DFT results

LAK on r²SCAN geometries run on melt-quenched amorphous InGaZnO4 (quench rate 270 K/ps), O atom (bonded to 2 In and 1 Ga; 3.30 Å from the defect) at interstitial H (charge +1; as a hydroxyl; nearest metals Zn at 2.4 Å, Zn at 2.5 Å, Ga at 2.6 Å, In at 2.8 Å and Zn at 2.8 Å) (remark: such values missed their lab check; a learned potential made the glass; includes a lasting rearrangement of the glass) finished: quadrupole coupling C_Q of ¹⁷O = 4.72 MHz